Ni7RhYMg3 (R3m, rhombohedral), Au_Rh defect, 1-in-4 replacement | hybrid DFT (HSE06) | substitutional energy 0.05 eV
ZnPdMgBa (R3m, rhombohedral) | vdW-DF3-opt2 | DOS near E_F (about ±0.4 eV) 0.564 states/eV per atom
LaZrN2 (R-3m) | DFT (r2SCAN) | DOS near E_F (about ±0.4 eV) 0.272 states/eV per atom
TiZrSe4 (P2/m, monoclinic), Ce_Ti defect, 1-in-4 replacement | rVV10 (remark: doubtful: the average over energy may be far from the value at the Fermi level itself, and can even change the other way) | DOS near E_F (about ±0.4 eV) 0.492 states/eV per atom
tetragonal germanium oxide, B_Ge defect, with 25% boron | r²SCAN+D3(BJ) | total spin magnetic moment of the cell 1 μB | largest local spin magnetic moment μ_spin 0.327 μB
Ca3AsP2 (P-62m), neutral Ca-on-As antisite, 36-atom cell, from the pure elements | DFT (r2SCAN) (remark: doubtful) | energy of formation 4.53 eV
GaB4As5(100) (Imm2, orthorhombic), 3.5 Å slab | WC (remark: doubtful: it includes the strain energy of another functional's geometry) | γ_surf 0.94 J/m^2
RuH (Fm-3m), (110) surface, 7.0 Å film | PET-MAD-S 1.6 (machine-learned potential) | γ_surf 2.62 J/m^2
InAu12Si (R-3, rhombohedral) | PBEsol+SOC | average volume per atom 17.2 Å³ per atom
Mo2Ir5Pt (Amm2) | revTPSS (remark: doubtful: it includes the strain energy of another functional's geometry) | enthalpy of formation -0.29 eV/atom
GaZn2Y3 (P-3m1, trigonal) | DFT (PBEsol) | bulk modulus K 70 GPa
NiSi2 (Fm-3m) | DFT (r2SCAN) | DOS near E_F (about ±0.4 eV) 0.278 states/eV per atom
CaCu3SiGe3O12 (R-3) | hybrid DFT (HSE06) | average volume per atom 9.1 Å³ per atom
AuRh3Y2 (R-3m, rhombohedral), Y_Rh[0] defect, 24-atom host supercell, chemical potentials taken from the elemental phases | r²SCAN+SOC | energy of formation 1.40 eV
NiAg2Cu5 (Pmmm), neutral Ni vacancy, 32-atom cell | DFT (r2SCAN) | DOS near E_F (about ±0.4 eV) 0.392 states/eV per atom
SnAgMg (I4/mmm, tetragonal) | DFT (r2SCAN) | DOS near E_F (about ±0.4 eV) 0.346 states/eV per atom